{"formula": "LaAuGa3", "sg": "#107", "xc": "r2SCAN", "shear modulus of elasticity [GPa]": 40.2, "modulus of elasticity [GPa]": 105, "Poisson's ratio": 0.30, "density ρ [g/cm3]": 8.81, "bulk modulus B [GPa]": 88.9, "universal anisotropic index": 0.28}
{"formula": "LuCo4B4", "sg": "#137", "xc": "r2SCAN", "shear modulus of elasticity [GPa]": 116, "modulus of elasticity [GPa]": 300, "Poisson's ratio": 0.29, "density ρ [g/cm3]": 8.91, "bulk modulus B [GPa]": 243, "universal anisotropic index": 0.80}
{"formula": "HfNbNiSi2", "sg": "#12", "xc": "r2SCAN", "shear modulus of elasticity [GPa]": 107, "modulus of elasticity [GPa]": 271, "Poisson's ratio": 0.27, "density ρ [g/cm3]": 8.67, "bulk modulus B [GPa]": 193, "universal anisotropic index": 0.23}
{"formula": "GeNb2O6", "sg": "#9", "xc": "r2SCAN", "shear modulus of elasticity [GPa]": 61.3, "modulus of elasticity [GPa]": 155, "Poisson's ratio": 0.27, "density ρ [g/cm3]": 5.14, "bulk modulus B [GPa]": 109, "universal anisotropic index": 0.30}